r²SCAN ΔSCF on r²SCAN+rVV10 geometries predicts that a surface O atom (bonded to 3 Al, and to C of the adsorbate; level with the adsorbate-free surface's top heavy atom) beside intact adsorbed C2H2 on clean α-Al₂O₃(0001) surface (adsorbed at a surface density of 0.73 × 10¹⁴ per cm²) has an O 1s core-level binding energy (CLBE, from the surface's pre-adsorption vacuum level, aligned to one measured peak) of 537.06 eV, an oxygen 1s core-electron binding energy shift (ΔCEBE) from the same level in the substrate of 1.72 eV, an initial-state contribution to the O 1s core-level shift relative to the substrate peak of 1.49 eV and a relaxation contribution to the O 1s chemical shift with respect to the substrate peak of 0.23 eV.
r²SCAN ΔSCF on r²SCAN+rVV10 geometries predicts that a surface O atom (bonded to 4 Mg, and to Si of the adsorbate; 0.3 Å above the adsorbate-free surface's top heavy atom) beside intact adsorbed SiH2I2 on bare MgO(100) (coverage 0.71 per nm²) (remark: its lab check passed, but had no case like this) has an O 1s core-level binding energy (CLBE, from the surface's pre-adsorption vacuum level, aligned to one measured peak) of 535.68 eV, an oxygen 1s core-electron binding energy shift (ΔCEBE) from the same level in the substrate of 1.81 eV, an initial-state contribution to the O 1s core-level shift relative to the substrate peak of 2.00 eV and a relaxation contribution to the O 1s chemical shift with respect to the substrate peak of -0.19 eV.
r²SCAN ΔSCF on r²SCAN+rVV10 geometries gives a surface O atom (bonded to O and 4 La; 2.3 Å below the adsorbate-free surface's top heavy atom) beside reacted XeF2 (split into Xe (on La) and 2 × F (on La)) on bare hexagonal La₂O₃(0001) surface (adsorbed at a surface density of 0.83 × 10¹⁴ per cm²) (remark: its lab check passed, but had no case like this; other products may be lower; a little less sure, as it converged slowly) an O 1s core-level binding energy (CLBE, from the surface's pre-adsorption vacuum level, aligned to one measured peak) of 536.12 eV.
r²SCAN ΔSCF on r²SCAN+rVV10 geometries predicts that a surface O atom (bonded to H and Si, and to Ga of the adsorbate; donating an H bond to O; 0.1 Å below the adsorbate-free surface's top heavy atom) beside the adsorbed product of the step O-GaEt2* → O-GaHEt* + CH2=CH2 (earlier: GaEt3 binds at O-H and loses Et as C2H6) on α-cristobalite SiO₂(101) slab with single (Q3) silanols at a coverage of 4.9 nm⁻² (adsorbed at a surface density of 0.61 × 10¹⁴ per cm²) (remark: its lab check passed, but had no case like this; the product may have lower forms) has an O 1s core-level binding energy (CLBE, from the surface's pre-adsorption vacuum level, aligned to one measured peak) of 539.34 eV, an oxygen 1s core-electron binding energy shift (ΔCEBE) from the same level in the substrate of 1.37 eV, an initial-state contribution to the O 1s core-level shift relative to the substrate peak of 1.21 eV and a relaxation contribution to the O 1s chemical shift with respect to the substrate peak of 0.16 eV.
r²SCAN ΔSCF on r²SCAN+rVV10 geometries gives a surface O atom (bonded to 2 Hf, and to Si of the adsorbate; 0.1 Å below the adsorbate-free surface's top heavy atom) beside intact adsorbed trisilylamine on clean (001) face of HfO₂ in the monoclinic phase (adsorbed at a surface density of 0.95 × 10¹⁴ per cm²) (remark: its lab check passed, but had no case like this; the surface is metastable, as it has a lower form; at best metastable, as a reacted form is lower; a bond of the surface opens) an O 1s core-level binding energy (CLBE, from the surface's pre-adsorption vacuum level, aligned to one measured peak) of 536.84 eV, an oxygen 1s core-electron binding energy shift (ΔCEBE) from the same level in the substrate of 0.79 eV, an initial-state contribution to the O 1s core-level shift relative to the substrate peak of 0.40 eV and a relaxation contribution to the O 1s chemical shift with respect to the substrate peak of 0.39 eV.
PBEsol ΔSCF on r²SCAN+rVV10 geometries gives an O atom (bonded to C and Ti, and to 2 Mo of the surface) of intact adsorbed Ti(OiPr)4 on clean (110) surface of molybdenum (adsorbed at a surface density of 0.65 × 10¹⁴ per cm²) (remark: its lab check passed, but had no case like this) an O 1s core-level binding energy relative to E_F (calibrated against one experimental peak) of 532.17 eV.
HSE06 ΔSCF on r²SCAN+rVV10 geometries gives a surface O atom (bonded to 2 Ti, and to Si of the adsorbate; 0.7 Å below the adsorbate-free surface's top heavy atom) beside intact adsorbed SiCl4 on hydroxylated anatase TiO₂(001) surface (4.7 terminal OH/nm²) (adsorbed at a surface density of 0.78 × 10¹⁴ per cm²) (remark: its lab check passed, but had no case like this; the real surface's full reconstruction is left out) an O 1s core-level binding energy (CLBE, from the surface's pre-adsorption vacuum level, aligned to one measured peak) of 536.95 eV and an oxygen 1s core-electron binding energy shift (ΔCEBE) from the same level in the substrate of 1.20 eV.
r²SCAN ΔSCF on r²SCAN+rVV10 geometries predicts that a surface O atom (bonded to H and 2 Zn; 0.1 Å above the adsorbate-free surface's top heavy atom) beside the adsorbed product of the step OH* + AcOH → OAc* + H2O on hydroxyl-covered wurtzite-type ZnO(0001) bearing 5.6 bridge-bonded OH groups per square nanometer (adsorbed at a surface density of 0.92 × 10¹⁴ per cm²) (remark: the slab has an unscreened polarization field; the slab's own field lowers the top's lines by roughly 0.2 eV against the substrate's; the product may have lower forms) has an O 1s core-level binding energy (CLBE, from the surface's pre-adsorption vacuum level, aligned to one measured peak) of 534.33 eV, an oxygen 1s core-electron binding energy shift (ΔCEBE) from the same level in the substrate of 1.06 eV and an initial-state contribution to the O 1s core-level shift relative to the substrate peak of 0.03 eV.